Computed values

compound, symmetry, system, method, remark, result
Heusler TiPd₂Sn, "Fm3̄m, cubic", "substitutional Co on the Pd site, substituted fraction x = 1/16", PBEsol, -, ΔE_sub 0.63 eV
Zr₆FeZn, "C2/m, monoclinic", "neutral vacant Zr site (12-fold site), 32-atom cell, chemical potentials of the pure elements", HSE06, doubtful: it includes the strain energy of another functional's geometry, E_f 2.27 eV
Cd2Sn2Bi3Sb, C2, -, PBEsol, -, density of states within about 0.4 eV of the Fermi energy 0.141 states/eV per atom; energy relative to the composition-weighted average of CdSnBi₂ and CdSnSb₂ in their I4̄2d forms -0.484 meV/atom
Mg₄Ag₄Bi₃Sb, "I4mm, tetragonal", -, HSE06, doubtful: it includes the strain energy of another functional's geometry, energy relative to the composition-weighted average of MgAgBi and MgAgSb in their P4/nmm forms 4.440 meV/atom
TaW₂S₄Se₂, -, 2D sheet, optB86b-vdW, doubtful, work function 5.49 eV
Ga₅Al₂PAs₆, "I4̄m2, tetragonal", "substitutional Sb on the As site (site 2 of 3), substituted fraction x = 1/12", B1WC, -, calculated largest spacing between adjacent energy levels near the Fermi level 1.478 eV; calculated energy gap between occupied and unoccupied states 1.478 eV
ScSbS₃, "C2/m, monoclinic", -, evGW@r²SCAN, -, calculated E_gap 1.42 eV
La5As4S, Fmmm, "Bi substituting for As (site 1 of 2), 1 in 12", PBEsol, -, density of states within about 0.4 eV of the Fermi energy 0.259 states/eV per atom
TiV₂Mn, "Immm, orthorhombic", -, MACE-MPA-0 (machine-learned potential), -, ΔH_f -0.18 eV per atom
Ta3Mo3Si8, Amm2, -, rMS-RPBEl, doubtful: it includes the strain energy of another functional's geometry, energy relative to the composition-weighted average of Mo₃Si₄ and Ta₃Si₄ in their I4/mmm forms 2.878 meV/atom
Ti₁₂Al₂SnPb, "P3m1, trigonal", -, PBEsol, -, volume per atom 16.9 Å³/atom
Zr₂Ta₃Si₄, "P2₁/c, monoclinic", -, r²SCAN+SOC, -, density of states within about 0.4 eV of the Fermi energy 0.329 states/eV per atom